Calculated properties

According to EAM (force field), γ-titanium aluminide (P4/mmm) (remark: doubtful: the cell and its end members may not have kept one structure) has a ΔE<sub>mix</sub> vs. Fm-3m Al and Fm-3m Ti of -409.3 meV per atom.